1. tetragonal RbCO [I4/mmm]: MACE-MPA-0 (machine-learned potential) E_form -0.95 eV per atom
2. monoclinic ReMo2PtSe8 (rhenium molybdenum platinum selenide) [P2/m]: r2SCAN+rVV10 E_form -0.30 eV per atom
3. monoclinic intermetallic Cr3Ir7 [C2/m]: DFT-PBEsol E_form -0.18 eV per atom
4. monoclinic GaB5N3Sb3 [Cm]: DFT (r2SCAN) E_form -0.03 eV per atom
5. tetragonal Cr2FeGaN (chromium iron gallium nitride) [P4/mmm]: DFT (LDA) (remark: doubtful: it includes the strain energy of another functional's geometry) E_form -0.29 eV per atom
6. tetragonal Mn2NiSi (manganese nickel silicide) [I4/mmm]: DFT (LDA) E_form -0.31 eV per atom
7. trigonal intermetallic PdNi6Cu2In3 [P3m1]: PET-OMat-S (machine-learned potential) E_form 0.00 eV per atom
8. V6MnCo [Amm2]: SOGGA (remark: doubtful: it includes the strain energy of another functional's geometry) E_form -0.16 eV per atom
9. rhombohedral Ag3CuSe2 (silver copper selenide) [R32]: rVV10+SOC (remark: doubtful: it includes the strain energy of another functional's geometry) E_form -0.01 eV per atom
10. C14H10As4 [P-1]: r2SCAN+D4 (remark: doubtful: it includes the strain energy of another functional's geometry) E_form 0.12 eV per atom
11. CaCu2GeSe4 [I-4]: SCAN E_form -0.64 eV per atom
12. orthorhombic intermetallic SrZnSn2 [Cmcm]: PET-MAD-S 1.6 (machine-learned potential) E_form -0.46 eV per atom
13. orthorhombic ordered Ta2.5Nb2.5Mn [Pmm2], Pmm2 chemical order, 34% hetero-pairs: DFT (r2SCAN) E_form 0.05 eV per atom
14. cubic NaBaHgSb (sodium barium mercury antimonide) [F-43m]: RPA@r2SCAN E_form -0.78 eV per atom
15. rhombohedral Cd4S3 (cadmium sulfide) [R-3m]: hybrid DFT (HSE06) E_form -0.46 eV per atom
16. NiNb2S4Se2 [C2/m]: r2SCAN+rVV10 (remark: doubtful: it includes the strain energy of another functional's geometry) E_form -0.97 eV per atom